Relaxed structures from a DFT study of Fe on Si's site at the Si core of the basal 30° Shockley partial in SiC (P63mc)

They can include metastable forms and reference structures, such as a clean host or a free molecule. Learned potentials proposed many of the starting structures, and made any amorphous part.

The defect in the dipole's cell (C448FeSi447, charge -2, net moment 4 μB), relaxed in r2SCAN:
896
Lattice="19.1785 -20.1684 -0.681 18.2296 20.1684 0.7312 0 0 12.3107" pbc="T T T"
Si 11.869 0.265 0.045
C 24.382 -2.806 0.149
Si 20.815 -2.201 0.126
C 15.394 -0.33 0.085
C 17.271 -17.957 0.197
Si 20.833 -17.333 0.197
C 20.888 -15.443 0.25
C 20.893 -5.354 0.234
Si 19.105 -4.728 0.224
C 19.045 -2.834 0.153
Si 15.491 -2.219 0.191
Si 26.172 -2.167 0.186
C 15.553 -15.434 0.289
Si 19.112 -14.81 0.262
C 19.141 -12.914 0.291
C 24.501 -12.928 0.311
Si 15.584 -12.289 0.326
Si 20.925 -12.29 0.29
C 15.592 -10.403 0.325
C 20.931 -10.399 0.299
Si 17.369 -9.772 0.3
Si 22.714 -9.761 0.318
C 17.361 -7.879 0.281
C 22.704 -7.863 0.309
Si 15.583 -7.261 0.296
Si 20.92 -7.243 0.277
C 15.561 -5.375 0.269
C 26.266 -5.324 0.33
Si 13.782 -4.756 0.31
Si 24.469 -4.696 0.26
C 13.74 -2.862 0.274
Si 10.25 -2.318 0.336
C 13.807 -12.9 0.366
C 10.257 -10.39 0.428
C 26.286 -10.406 0.377
Si 12.037 -9.776 0.376
Si 28.07 -9.763 0.445
C 12.033 -7.892 0.355
Si 10.253 -7.287 0.417
Si 26.282 -7.212 0.376
C 10.249 -5.413 0.42
C 28.064 -7.861 0.469
Si 8.479 -4.785 0.495
Si 29.902 -4.694 0.52
C 8.487 -2.906 0.535
C 29.998 -2.874 0.485
C 31.686 -5.371 0.597
Si 8.668 0.248 0.591
C 3.223 -2.845 0.667
Si 4.998 -2.222 0.651
Si 31.715 -2.21 0.694
C 5.075 -0.328 0.749
Si 3.325 0.312 0.778
Si 35.417 0.317 0.844
C 31.879 -0.306 0.851
C 3.426 2.202 0.874
Si 7.05 2.788 0.937
Si 30.129 0.317 0.971
C 8.848 2.114 0.988
C 30.21 2.253 1.025
Si 33.734 2.84 0.969
C 7.09 4.684 0.994
Si 5.303 5.339 0.963
Si 7.111 7.863 1.036
Si 10.698 5.299 1.12
Si 32.016 5.373 1.073
C 10.69 7.21 1.12
Si 28.483 2.959 1.15
C 28.49 4.828 1.166
Si 26.712 5.416 1.243
C 26.708 7.298 1.233
Si 12.472 7.856 1.203
Si 28.488 7.902 1.174
C 12.465 9.752 1.213
Si 24.927 10.398 1.228
C 24.929 12.28 1.223
Si 12.475 12.924 1.248
C 24.996 2.253 1.317
C 12.498 4.683 1.256
C 23.181 4.753 1.322
Si 16.078 5.35 1.326
Si 21.406 5.371 1.342
C 16.053 7.245 1.282
C 21.383 7.264 1.308
Si 17.828 7.876 1.303
Si 23.154 7.895 1.284
C 17.819 9.764 1.291
C 23.15 9.776 1.265
Si 14.249 10.39 1.26
Si 19.597 10.399 1.292
C 14.259 12.283 1.281
C 19.606 12.292 1.299
Si 17.827 12.916 1.308
Si 23.159 12.908 1.269
C 17.857 14.804 1.339
C 23.176 14.791 1.301
Si 16.08 15.439 1.34
Si 21.41 15.431 1.337
Si 25.086 0.345 1.44
C 14.34 2.189 1.421
C 19.705 2.215 1.426
Si 12.525 2.787 1.352
Si 17.92 2.836 1.425
Si 23.227 2.86 1.371
C 17.865 4.725 1.357
C 16.141 17.333 1.404
Si 17.921 17.962 1.42
C 23.341 -0.297 1.522
Si 19.809 0.319 1.532
C 18.006 19.859 1.499
C 18.058 -0.321 1.572
Si 14.453 0.299 1.598
C 19.932 -17.959 1.723
Si 18.164 -17.331 1.743
C 16.391 -2.846 1.729
C 21.718 -2.822 1.688
C 27.031 -2.779 1.73
Si 18.149 -2.21 1.682
Si 23.499 -2.187 1.679
C 12.663 -0.352 1.692
C 18.216 -15.439 1.796
Si 16.444 -14.807 1.827
Si 21.791 -14.815 1.797
C 21.818 -12.917 1.827
Si 18.251 -12.291 1.834
Si 23.606 -12.292 1.847
C 18.259 -10.401 1.838
Si 20.039 -9.767 1.834
C 14.694 -7.88 1.845
C 20.029 -7.872 1.819
Si 18.248 -7.252 1.812
C 18.223 -5.364 1.776
C 23.577 -5.335 1.808
Si 16.441 -4.739 1.789
Si 21.783 -4.716 1.767
Si 12.828 -2.234 1.806
C 16.471 -12.912 1.856
Si 12.924 -12.277 1.915
C 12.928 -10.396 1.907
C 23.608 -10.398 1.863
Si 14.702 -9.772 1.866
Si 25.394 -9.756 1.907
C 25.385 -7.852 1.91
Si 12.913 -7.267 1.882
Si 23.6 -7.226 1.852
C 12.894 -5.379 1.865
Si 11.114 -4.759 1.943
Si 27.17 -4.628 1.872
C 11.067 -2.832 1.95
Si 9.365 -9.776 1.975
C 9.362 -7.898 1.962
Si 7.59 -7.277 2.022
Si 28.962 -7.201 2.026
C 7.599 -5.401 2.045
C 28.97 -5.308 2.035
Si 5.839 -4.75 2.105
Si 7.665 -2.259 2.117
Si 32.577 -4.719 2.16
C 5.878 -2.856 2.163
C 32.64 -2.827 2.234
Si 2.348 -2.209 2.217
Fe 29.012 -2.175 2.153
C 7.827 -0.367 2.195
Si 34.423 -2.205 2.269
C 2.422 -0.314 2.295
Si 0.666 0.317 2.319
Si 6.025 0.287 2.277
C 34.525 -0.306 2.373
Si 32.753 0.319 2.414
Si 27.662 0.544 2.379
C 6.126 2.174 2.444
Si 4.343 2.82 2.43
C 29.303 -0.173 2.528
C 32.846 2.22 2.503
C 4.395 4.712 2.486
Si 9.781 2.728 2.618
Si 31.088 2.859 2.572
C 9.791 4.645 2.623
C 31.128 4.757 2.619
Si 8.001 5.311 2.557
C 8.008 7.22 2.581
Si 9.792 7.853 2.649
C 27.607 2.386 2.712
Si 29.37 5.415 2.697
C 29.377 7.298 2.705
C 9.786 9.753 2.674
Si 11.567 10.399 2.742
Si 25.853 2.919 2.826
C 25.822 4.798 2.8
Si 13.396 5.331 2.797
Si 24.054 5.397 2.845
C 13.375 7.23 2.758
C 18.721 7.254 2.849
C 24.041 7.284 2.821
Si 15.154 7.867 2.809
Si 20.494 7.883 2.845
Si 25.818 7.901 2.777
C 15.145 9.756 2.805
C 20.486 9.77 2.829
C 25.815 9.778 2.759
Si 16.925 10.395 2.828
Si 22.262 10.401 2.809
C 11.568 12.298 2.769
C 16.935 12.289 2.842
C 22.269 12.29 2.811
Si 15.152 12.918 2.829
Si 20.495 12.915 2.839
C 11.607 2.135 2.894
C 22.355 2.23 2.93
Si 15.24 2.824 2.948
C 15.191 4.713 2.866
C 20.527 4.736 2.893
Si 18.747 5.36 2.889
C 15.185 14.806 2.863
C 20.519 14.801 2.87
Si 18.749 15.436 2.889
C 18.801 17.329 2.948
C 26.05 -0.243 2.99
Si 22.451 0.331 3.043
C 17.037 2.206 2.973
Si 20.58 2.845 2.951
C 15.403 -0.334 3.129
C 20.697 -0.311 3.09
Si 17.151 0.31 3.086
C 19.044 -2.833 3.235
Si 20.813 -2.2 3.208
Si 26.248 -2.128 3.229
C 17.272 -17.956 3.274
Si 20.835 -17.334 3.273
C 20.888 -15.443 3.327
Si 19.112 -14.81 3.339
C 15.562 -5.376 3.343
C 20.892 -5.353 3.314
Si 19.105 -4.728 3.303
Si 24.483 -4.68 3.343
C 13.741 -2.867 3.331
C 24.424 -2.782 3.261
Si 15.491 -2.223 3.256
Si 11.792 0.255 3.293
C 15.554 -15.432 3.367
C 13.807 -12.9 3.444
C 19.141 -12.914 3.368
C 24.499 -12.924 3.388
Si 15.585 -12.289 3.402
Si 20.925 -12.289 3.367
C 15.593 -10.402 3.399
C 20.931 -10.399 3.376
Si 17.369 -9.772 3.377
Si 22.714 -9.761 3.395
C 12.033 -7.892 3.433
C 17.361 -7.879 3.357
C 22.703 -7.863 3.387
Si 15.583 -7.261 3.374
Si 20.919 -7.243 3.356
C 26.278 -5.304 3.421
Si 13.783 -4.758 3.382
C 10.256 -10.388 3.506
C 26.287 -10.405 3.455
Si 12.037 -9.775 3.452
Si 28.071 -9.76 3.521
C 28.065 -7.856 3.545
Si 10.253 -7.288 3.485
Si 26.286 -7.202 3.458
C 10.248 -5.416 3.491
Si 8.476 -4.791 3.584
Si 29.898 -4.647 3.618
C 8.475 -2.917 3.645
Si 10.229 -2.317 3.596
C 31.677 -5.354 3.67
C 3.224 -2.844 3.738
Si 5 -2.222 3.72
C 30.039 -2.82 3.814
Si 31.758 -2.189 3.801
C 5.084 -0.327 3.792
Si 3.329 0.311 3.835
Si 8.594 0.263 3.84
Si 35.421 0.318 3.921
C 3.429 2.202 3.949
C 31.879 -0.284 3.958
Si 30.115 0.381 4.029
Si 7.036 2.804 4.022
Si 33.736 2.842 4.044
Si 5.299 5.344 4.041
C 8.812 2.138 4.084
C 30.218 2.273 4.136
C 7.082 4.694 4.073
Si 7.111 7.864 4.114
C 10.218 -0.507 4.158
Si 28.477 2.927 4.231
Si 10.7 5.299 4.194
Si 32.018 5.375 4.151
C 10.691 7.211 4.196
C 12.503 4.688 4.328
C 28.486 4.81 4.25
Si 26.713 5.414 4.32
C 26.709 7.297 4.311
Si 12.473 7.856 4.28
Si 28.488 7.904 4.252
C 12.465 9.752 4.29
C 23.15 9.777 4.343
Si 14.248 10.393 4.337
Si 24.927 10.399 4.305
C 24.93 12.282 4.3
Si 12.47 12.934 4.32
Si 23.159 12.908 4.345
C 24.996 2.262 4.392
Si 12.538 2.797 4.423
Si 23.227 2.862 4.447
C 17.864 4.724 4.435
C 23.181 4.754 4.399
Si 16.077 5.349 4.404
Si 21.406 5.372 4.419
C 16.052 7.244 4.36
C 21.383 7.265 4.386
Si 17.828 7.876 4.381
Si 23.154 7.896 4.361
C 17.819 9.764 4.369
Si 19.597 10.399 4.37
C 14.255 12.289 4.358
C 19.605 12.292 4.377
Si 17.827 12.916 4.386
C 17.857 14.804 4.418
C 23.176 14.792 4.373
Si 16.08 15.44 4.417
Si 21.41 15.431 4.412
Si 25.119 0.362 4.492
C 14.357 2.191 4.492
C 19.702 2.215 4.505
Si 17.917 2.835 4.504
C 16.141 17.334 4.482
Si 17.922 17.963 4.497
C 23.359 -0.287 4.586
Si 19.799 0.319 4.611
C 18.008 19.859 4.578
C 12.847 -0.367 4.749
C 18.039 -0.32 4.652
Si 14.537 0.297 4.66
C 19.935 -17.96 4.8
Si 18.165 -17.332 4.821
Si 21.785 -4.714 4.844
C 16.379 -2.842 4.808
C 21.722 -2.819 4.767
Si 18.142 -2.209 4.76
Si 23.501 -2.174 4.753
C 18.217 -15.439 4.874
Si 16.445 -14.807 4.906
Si 21.788 -14.811 4.875
C 16.471 -12.911 4.934
C 21.817 -12.914 4.904
Si 18.251 -12.29 4.912
Si 23.606 -12.292 4.925
C 18.259 -10.401 4.915
C 23.609 -10.398 4.941
Si 14.707 -9.777 4.944
Si 20.038 -9.768 4.912
C 14.705 -7.893 4.922
C 20.027 -7.872 4.896
Si 18.246 -7.252 4.89
Si 23.599 -7.226 4.928
C 12.927 -5.418 4.942
C 18.219 -5.364 4.853
C 23.578 -5.335 4.883
Si 16.436 -4.737 4.868
C 27.205 -2.731 4.874
Si 12.873 -2.261 4.879
Si 12.925 -12.275 4.993
C 12.929 -10.395 4.985
Si 25.394 -9.756 4.984
C 9.365 -7.89 5.04
C 25.386 -7.85 4.987
Si 12.93 -7.287 4.96
Si 11.154 -4.838 5.017
Si 27.194 -4.649 4.959
C 11.167 -3.008 5.019
Si 9.366 -9.772 5.053
Si 7.588 -7.279 5.101
Si 28.963 -7.211 5.1
C 7.591 -5.405 5.125
C 28.971 -5.32 5.117
Si 5.829 -4.756 5.183
Si 32.582 -4.711 5.231
C 5.845 -2.87 5.243
Si 7.602 -2.251 5.198
Si 29.056 -2.147 5.208
C 32.677 -2.822 5.327
Si 2.355 -2.209 5.295
C 7.616 -0.358 5.295
Si 34.446 -2.201 5.357
C 2.441 -0.313 5.372
Si 0.675 0.316 5.396
Si 5.929 0.303 5.368
C 29.177 -0.253 5.542
C 34.54 -0.303 5.452
Si 32.779 0.33 5.482
C 6.102 2.188 5.524
Si 4.333 2.832 5.51
C 32.855 2.226 5.586
C 4.388 4.72 5.564
Si 8.002 5.312 5.634
Si 9.8 2.742 5.685
Si 31.101 2.875 5.655
C 9.797 4.652 5.7
C 31.132 4.765 5.702
C 8.008 7.221 5.658
Si 9.793 7.853 5.726
C 27.592 2.375 5.785
Si 29.373 5.421 5.768
C 13.374 7.228 5.836
C 29.378 7.301 5.781
C 9.787 9.755 5.751
C 25.816 9.78 5.836
Si 11.569 10.4 5.818
C 11.569 12.301 5.845
C 10.245 -0.516 5.898
Si 25.84 2.923 5.901
C 15.189 4.712 5.947
C 25.822 4.798 5.879
Si 13.393 5.327 5.878
Si 24.053 5.398 5.922
C 18.722 7.255 5.926
C 24.042 7.285 5.898
Si 15.153 7.867 5.887
Si 20.495 7.884 5.923
Si 25.819 7.902 5.855
C 15.144 9.758 5.883
C 20.487 9.77 5.907
Si 16.925 10.395 5.905
Si 22.263 10.402 5.887
C 16.934 12.29 5.92
C 22.27 12.292 5.889
Si 15.151 12.919 5.906
Si 20.496 12.915 5.917
C 15.184 14.806 5.941
C 20.521 14.802 5.948
C 25.95 -0.283 6.044
C 11.638 2.154 5.954
C 22.357 2.231 6.007
Si 15.236 2.823 6.029
Si 20.58 2.845 6.028
C 20.528 4.736 5.97
Si 18.747 5.36 5.966
Si 18.75 15.437 5.966
C 18.804 17.331 6.026
Si 22.46 0.333 6.111
Si 27.6 0.549 6.144
C 17.034 2.206 6.055
C 15.393 -0.33 6.24
C 20.704 -0.31 6.163
Si 11.869 0.266 6.2
Si 17.145 0.311 6.184
C 19.045 -2.833 6.31
C 24.428 -2.799 6.329
Si 15.49 -2.219 6.346
Si 20.814 -2.2 6.283
Si 26.219 -2.141 6.329
C 17.274 -17.955 6.354
Si 20.834 -17.333 6.352
C 15.555 -15.432 6.447
C 20.888 -15.442 6.405
Si 19.112 -14.81 6.417
C 19.141 -12.913 6.446
Si 20.925 -12.29 6.445
C 17.36 -7.879 6.436
Si 20.918 -7.243 6.432
C 15.56 -5.375 6.424
C 20.892 -5.354 6.39
Si 19.105 -4.728 6.379
Si 24.475 -4.694 6.42
C 13.74 -2.862 6.429
C 13.808 -12.898 6.524
C 24.501 -12.928 6.466
Si 15.585 -12.288 6.482
C 15.593 -10.402 6.48
C 20.931 -10.399 6.454
C 26.287 -10.405 6.533
Si 12.037 -9.775 6.531
Si 17.369 -9.772 6.455
Si 22.714 -9.761 6.473
C 12.033 -7.892 6.511
C 22.703 -7.863 6.463
Si 15.582 -7.261 6.452
Si 26.285 -7.205 6.535
C 26.278 -5.299 6.498
Si 13.781 -4.756 6.465
Si 10.25 -2.318 6.491
C 10.257 -10.39 6.584
Si 28.071 -9.762 6.599
C 28.065 -7.857 6.623
Si 10.253 -7.286 6.572
C 10.249 -5.413 6.576
C 31.673 -5.346 6.748
Si 8.479 -4.785 6.65
Si 29.89 -4.683 6.686
C 8.487 -2.906 6.69
Si 8.667 0.248 6.746
C 3.224 -2.845 6.822
C 29.943 -2.792 6.78
Si 4.999 -2.222 6.806
Si 31.757 -2.193 6.852
C 5.075 -0.328 6.904
Si 3.325 0.312 6.934
C 31.888 -0.294 7.006
Si 35.423 0.32 7.001
C 3.426 2.202 7.029
Si 30.145 0.342 7.079
C 8.848 2.114 7.143
Si 7.05 2.788 7.092
Si 33.739 2.844 7.126
C 7.09 4.684 7.149
Si 5.303 5.339 7.118
C 30.207 2.249 7.193
Si 32.019 5.377 7.233
Si 7.112 7.863 7.191
Si 28.482 2.966 7.303
C 28.492 4.829 7.323
Si 10.698 5.299 7.275
C 10.69 7.211 7.275
Si 28.489 7.902 7.33
C 12.497 4.683 7.412
Si 26.712 5.416 7.398
C 16.053 7.245 7.437
C 26.709 7.298 7.388
Si 12.472 7.857 7.358
Si 23.155 7.895 7.44
C 12.465 9.754 7.367
C 17.819 9.765 7.447
C 23.15 9.776 7.421
Si 14.247 10.394 7.414
Si 19.597 10.399 7.447
Si 24.927 10.398 7.383
C 14.253 12.292 7.435
C 24.93 12.28 7.378
Si 12.469 12.933 7.398
Si 23.159 12.908 7.425
C 24.997 2.252 7.472
Si 12.525 2.787 7.507
Si 23.226 2.861 7.527
C 17.865 4.726 7.512
C 23.182 4.753 7.478
Si 16.078 5.35 7.481
Si 21.406 5.371 7.497
C 21.384 7.264 7.464
Si 17.828 7.877 7.458
C 19.605 12.292 7.455
Si 17.827 12.916 7.463
C 17.857 14.804 7.496
C 23.176 14.791 7.456
Si 16.081 15.441 7.495
Si 21.411 15.431 7.493
Si 25.08 0.346 7.59
C 14.34 2.189 7.576
C 19.704 2.216 7.582
Si 17.919 2.837 7.58
C 16.15 17.334 7.567
Si 17.928 17.963 7.579
C 18.056 -0.321 7.727
C 23.34 -0.297 7.677
Si 19.807 0.32 7.687
C 18.01 19.86 7.657
C 21.724 -2.823 7.842
Si 18.146 -2.21 7.836
Si 23.504 -2.184 7.834
C 12.662 -0.352 7.848
Si 14.453 0.299 7.753
C 19.934 -17.959 7.879
Si 18.166 -17.33 7.9
C 18.221 -5.365 7.93
Si 16.44 -4.739 7.944
Si 21.782 -4.718 7.921
C 16.388 -2.846 7.884
C 18.217 -15.439 7.952
Si 16.446 -14.807 7.984
Si 21.792 -14.815 7.953
C 16.472 -12.912 8.012
C 21.818 -12.917 7.982
Si 18.252 -12.291 7.99
Si 23.606 -12.293 8.002
C 18.259 -10.402 7.993
C 23.609 -10.399 8.018
Si 14.702 -9.772 8.022
Si 20.038 -9.768 7.989
C 14.694 -7.88 8
C 20.028 -7.873 7.973
Si 12.913 -7.267 8.037
Si 18.248 -7.253 7.967
Si 23.597 -7.229 8.006
C 12.893 -5.379 8.021
C 23.576 -5.336 7.961
Si 27.19 -4.651 8.044
C 27.202 -2.721 7.957
Si 12.828 -2.234 7.961
Si 12.924 -12.275 8.072
C 12.927 -10.396 8.062
Si 9.365 -9.776 8.131
Si 25.394 -9.758 8.061
C 9.362 -7.898 8.117
C 25.384 -7.851 8.063
Si 11.114 -4.759 8.098
C 11.066 -2.832 8.105
Si 7.59 -7.277 8.177
Si 28.962 -7.217 8.18
C 7.599 -5.401 8.2
C 28.973 -5.319 8.194
Si 5.839 -4.75 8.26
Si 32.577 -4.717 8.315
C 5.878 -2.856 8.319
Si 7.665 -2.259 8.272
Si 29.055 -2.158 8.301
C 7.828 -0.367 8.35
C 32.639 -2.823 8.393
Si 2.351 -2.209 8.373
Si 34.433 -2.203 8.429
Si 6.026 0.287 8.432
C 2.424 -0.314 8.451
C 34.526 -0.305 8.529
Si 0.668 0.318 8.476
Si 27.637 0.546 8.509
C 29.275 -0.287 8.625
Si 32.76 0.324 8.571
C 6.126 2.174 8.599
Si 4.343 2.82 8.585
C 4.395 4.712 8.642
C 32.848 2.22 8.661
Si 31.091 2.857 8.733
Si 8.001 5.311 8.712
C 8.008 7.22 8.736
Si 9.781 2.728 8.773
C 9.791 4.645 8.778
C 31.128 4.753 8.776
Si 9.793 7.853 8.803
C 9.787 9.753 8.828
C 27.619 2.37 8.867
Si 29.371 5.414 8.855
C 13.375 7.23 8.913
C 29.377 7.296 8.861
Si 25.819 7.9 8.933
C 25.816 9.777 8.914
Si 11.568 10.398 8.896
C 11.569 12.301 8.923
C 11.607 2.135 9.05
Si 25.853 2.912 8.983
C 15.191 4.713 9.021
C 20.527 4.736 9.048
C 25.828 4.791 8.955
Si 13.396 5.331 8.953
Si 18.747 5.36 9.044
Si 24.057 5.394 9.001
C 18.721 7.254 9.004
C 24.043 7.282 8.976
Si 15.154 7.868 8.964
Si 20.494 7.883 9.001
C 15.144 9.759 8.96
C 20.487 9.77 8.984
Si 16.925 10.396 8.983
Si 22.263 10.401 8.965
C 16.933 12.291 8.997
C 22.269 12.29 8.966
Si 15.15 12.92 8.985
Si 20.496 12.914 8.994
C 15.18 14.809 9.018
C 20.52 14.801 9.026
Si 18.751 15.436 9.044
C 26.05 -0.249 9.144
C 17.037 2.206 9.129
C 22.355 2.23 9.084
Si 15.24 2.824 9.104
Si 20.579 2.846 9.106
C 18.806 17.329 9.105
C 20.695 -0.311 9.243
Si 17.15 0.31 9.241
Si 22.448 0.332 9.198
C 15.402 -0.334 9.284
C 17.273 -17.956 9.43
Si 20.835 -17.334 9.429
C 19.041 -2.834 9.387
C 24.438 -2.79 9.403
Si 15.49 -2.223 9.411
Si 20.808 -2.201 9.359
Si 26.24 -2.126 9.431
Si 11.792 0.255 9.449
C 15.555 -15.433 9.522
C 20.889 -15.443 9.482
Si 19.113 -14.81 9.495
C 19.141 -12.914 9.524
C 24.499 -12.926 9.543
Si 20.925 -12.29 9.522
C 20.931 -10.4 9.531
Si 17.369 -9.772 9.532
C 17.361 -7.879 9.512
C 22.701 -7.866 9.54
Si 15.583 -7.261 9.529
Si 20.918 -7.244 9.51
C 15.561 -5.376 9.499
C 20.89 -5.356 9.467
Si 13.783 -4.758 9.537
Si 19.103 -4.729 9.457
Si 24.478 -4.691 9.498
C 13.741 -2.867 9.486
C 13.808 -12.9 9.598
Si 15.585 -12.289 9.558
C 15.593 -10.402 9.555
C 26.286 -10.409 9.609
Si 12.036 -9.775 9.608
Si 22.713 -9.764 9.55
C 12.033 -7.892 9.588
Si 10.253 -7.288 9.641
Si 26.283 -7.211 9.612
C 10.248 -5.416 9.646
C 26.276 -5.305 9.572
C 10.256 -10.389 9.661
Si 28.07 -9.767 9.676
C 28.063 -7.864 9.697
Si 8.477 -4.791 9.739
C 31.672 -5.35 9.829
Si 29.885 -4.693 9.776
C 8.475 -2.917 9.801
C 29.926 -2.803 9.833
Si 10.229 -2.317 9.752
C 3.225 -2.845 9.895
Si 5.001 -2.222 9.876
Si 31.741 -2.195 9.944
C 5.085 -0.327 9.948
Si 3.329 0.311 9.991
Si 8.594 0.263 9.996
C 31.86 -0.296 10.1
Si 35.421 0.318 10.079
C 3.429 2.202 10.104
Si 30.096 0.343 10.187
C 8.813 2.138 10.239
Si 7.036 2.803 10.177
Si 33.737 2.841 10.203
C 7.082 4.694 10.228
Si 5.299 5.343 10.196
C 10.218 -0.507 10.314
C 30.207 2.241 10.274
Si 10.7 5.299 10.349
Si 32.019 5.375 10.307
Si 7.111 7.861 10.269
Si 28.474 2.916 10.396
C 28.487 4.801 10.405
C 10.691 7.21 10.351
Si 12.473 7.855 10.435
Si 28.488 7.903 10.408
C 12.465 9.752 10.445
C 24.997 2.26 10.546
C 12.503 4.688 10.483
Si 26.714 5.409 10.477
C 16.052 7.244 10.514
C 21.384 7.264 10.541
C 26.71 7.294 10.466
Si 17.828 7.876 10.536
Si 23.155 7.894 10.517
C 17.819 9.764 10.524
C 23.15 9.776 10.498
Si 14.247 10.393 10.492
Si 19.596 10.399 10.525
Si 24.927 10.398 10.46
C 14.254 12.29 10.513
C 19.605 12.291 10.532
C 24.93 12.281 10.455
Si 12.468 12.93 10.48
Si 17.827 12.916 10.541
Si 23.159 12.908 10.5
C 23.177 14.792 10.529
C 14.357 2.191 10.648
Si 12.538 2.797 10.579
Si 23.227 2.861 10.602
C 17.864 4.724 10.59
C 23.182 4.753 10.554
Si 16.077 5.349 10.559
Si 21.407 5.371 10.574
C 17.857 14.804 10.573
Si 16.081 15.44 10.574
Si 21.411 15.431 10.568
C 16.146 17.333 10.636
C 23.357 -0.29 10.735
Si 25.118 0.362 10.657
C 19.702 2.215 10.66
Si 17.917 2.834 10.659
Si 17.925 17.963 10.653
C 18.007 19.859 10.734
C 18.039 -0.32 10.807
Si 14.537 0.297 10.816
Si 19.799 0.318 10.766
C 21.714 -2.822 10.91
Si 18.141 -2.21 10.915
Si 23.489 -2.18 10.901
C 12.847 -0.367 10.904
C 19.935 -17.96 10.956
Si 18.165 -17.332 10.977
C 18.217 -15.44 11.029
Si 21.788 -14.812 11.031
Si 18.246 -7.252 11.045
C 18.219 -5.364 11.009
C 23.573 -5.341 11.033
Si 16.436 -4.738 11.023
Si 21.781 -4.717 10.996
C 16.379 -2.842 10.963
C 27.182 -2.739 11.034
Si 12.873 -2.261 11.035
Si 16.445 -14.808 11.061
C 16.471 -12.911 11.089
C 21.816 -12.915 11.06
Si 12.924 -12.276 11.148
Si 18.251 -12.291 11.068
Si 23.605 -12.294 11.081
C 12.928 -10.395 11.14
C 18.259 -10.402 11.071
C 23.607 -10.4 11.096
Si 14.707 -9.778 11.099
Si 20.038 -9.768 11.067
Si 25.393 -9.761 11.138
C 14.705 -7.893 11.078
C 20.027 -7.872 11.052
C 25.382 -7.858 11.138
Si 12.93 -7.287 11.115
Si 23.597 -7.231 11.081
C 12.927 -5.418 11.098
Si 27.184 -4.661 11.125
Si 9.366 -9.773 11.209
C 9.365 -7.891 11.195
Si 11.154 -4.838 11.172
C 11.167 -3.008 11.174
Si 7.588 -7.279 11.256
Si 28.959 -7.224 11.257
C 7.591 -5.406 11.28
C 28.963 -5.342 11.265
Si 5.829 -4.757 11.339
Si 32.58 -4.718 11.398
C 5.846 -2.87 11.399
Si 7.603 -2.251 11.354
Si 29.035 -2.168 11.4
C 32.66 -2.829 11.462
Si 2.355 -2.209 11.45
Si 34.434 -2.204 11.502
C 7.616 -0.358 11.45
C 2.441 -0.313 11.527
Si 5.929 0.303 11.524
C 34.53 -0.306 11.603
Si 0.674 0.316 11.552
Si 32.763 0.32 11.645
C 29.167 -0.272 11.693
C 6.102 2.188 11.679
C 32.85 2.219 11.736
Si 4.333 2.832 11.665
C 4.388 4.72 11.72
Si 9.8 2.741 11.841
Si 31.094 2.861 11.807
C 31.131 4.758 11.848
Si 8.002 5.312 11.789
C 8.008 7.22 11.814
C 27.591 2.361 11.942
C 9.797 4.652 11.855
Si 29.373 5.416 11.924
C 29.378 7.298 11.935
Si 9.793 7.852 11.882
C 9.786 9.752 11.906
C 25.823 4.796 12.035
Si 13.393 5.327 12.034
C 13.374 7.228 11.992
Si 15.154 7.866 12.041
Si 25.819 7.901 12.01
C 15.145 9.756 12.037
C 25.816 9.779 11.991
Si 11.569 10.396 11.974
Si 22.263 10.402 12.042
C 11.569 12.296 12.001
C 22.27 12.292 12.044
C 10.245 -0.516 12.054
C 11.638 2.154 12.109
Si 25.842 2.918 12.059
C 15.189 4.712 12.102
C 20.528 4.735 12.125
Si 18.748 5.36 12.121
Si 24.054 5.396 12.078
C 18.721 7.254 12.081
C 24.042 7.284 12.054
Si 20.494 7.883 12.078
C 20.487 9.77 12.062
Si 16.925 10.395 12.06
C 16.934 12.289 12.074
Si 15.152 12.917 12.064
Si 20.496 12.915 12.072
C 15.184 14.804 12.095
C 20.521 14.802 12.103
Si 18.75 15.437 12.122
C 25.941 -0.291 12.2
C 17.034 2.206 12.211
C 22.358 2.229 12.162
Si 15.236 2.823 12.184
Si 20.581 2.844 12.183
C 18.804 17.331 12.181
C 20.705 -0.312 12.317
Si 17.146 0.311 12.339
Si 22.462 0.331 12.267
Si 27.598 0.529 12.326
